DFT results

| formula | symmetry | case | method | remark | result |
|---|---|---|---|---|---|
| CoAu2In2 | P3m1 | Li substituting for Au (11-fold site), 1 in 12 | SOGGA | doubtful | spin polarisation near the Fermi level -48.96 %; net spin moment of the cell 7.161 μB |
| Co2Te2ClBr | Pmm2 | sheet, 2 layers | DFT-r2SCAN | doubtful | spin polarisation near the Fermi level 2.08 % |
| rhombohedral Cu2Ti3CrS8 | R-3m | - | DFT-r2SCAN | not the ground state; doubtful | spin polarisation near the Fermi level -24.43 % |
| IrCo | - | (010) surface slab, ~8 Å slab cut parallel to {0001} of the hexagonal parent structure, with Ru occupying the outermost Co sites | DFT-HSE06 | - | spin polarisation near the Fermi level 19.92 % |
| cubic WIrO6 | Fm-3m | Mo_{W} center, substituted fraction x = 1/4 | HSE12s | doubtful | spin polarisation near the Fermi level 2.27 %; net spin moment of the cell 11.29 μB; largest spin moment on one atom 1.242 μB |
| hexagonal HfNi6Si4 | P-6m2 | neutral Ni_{Si} center (9-fold site), calculated in a cell of 33 atoms | DFT-r2SCAN | - | spin polarisation near the Fermi level -14.02 %; net spin moment of the cell 1.069 μB; largest spin moment on one atom 0.903 μB |
| tetragonal WPt6Ni | P4/mmm | - | DFT-PBEsol | doubtful | spin polarisation near the Fermi level -18.72 %; largest spin moment on one atom 0.552 μB |
| rhombohedral CoPt2Cu | R3m | (11-20) face, film 8.0 angstroms in thickness | DFT-r2SCAN | doubtful | spin polarisation near the Fermi level -39.48 % |
| monoclinic CrCo5 | Cm | (010) face, film 6.2 angstroms in thickness | optB88-vdW | doubtful: the cells may be in different spin or electronic states, so their differences needn't come from the stated change | spin polarisation near the Fermi level -30.71 %; largest spin moment on one atom 1.718 μB |
| MgPt2Ni | I4/mmm | (100) surface, 7.8 Å film | DFT-HSE06 | doubtful | spin polarisation near the Fermi level -15.30 % |
| InCoF6 | R-3 | neutral In interstitial, 32-atom cell | DFT-r2SCAN | - | spin polarisation near the Fermi level -100 %; net spin moment of the cell 13 μB; largest spin moment on one atom 2.985 μB |
| tetragonal BaYCo4P4 | P4/mmm | neutral Va_{Y} center, calculated in a cell of 40 atoms | DFT-HSE06 | - | spin polarisation near the Fermi level 5.38 %; net spin moment of the cell 11.5 μB; largest spin moment on one atom 0.999 μB |
| CrPd6Ga | P4/mmm | Co substituting for Pd (next to 4 Cr and 8 Pd), 1 in 24 | DFT-HSE06 | doubtful: the cells may be in different spin or electronic states, so their differences needn't come from the stated change | spin polarisation near the Fermi level 13.06 %; net spin moment of the cell 15.62 μB; largest spin moment on one atom 3.537 μB |
| rhombohedral BaIr | R-3m | neutral Va_{Ba} center, calculated in a cell of 28 atoms | SOGGA11 | - | spin polarisation near the Fermi level 9.29 %; largest spin moment on one atom 0.058 μB |
| NbW2SnS8 | P3m1 | Cr substituting for W (site 2 of 2), 1 in 6 | DFT-r2SCAN | - | spin polarisation near the Fermi level -29.21 %; largest spin moment on one atom 1.754 μB |
| tetragonal Hf4ZrCo5 | P4/mmm | - | DFT-PBEsol | - | spin polarisation near the Fermi level -12.69 %; shear modulus (Hill average) 43.17 GPa; Young's modulus (Hill average) 118.3 GPa; elastic constant C11 195.7 GPa; elastic constant C12 114.5 GPa; elastic constant C13 135.6 GPa |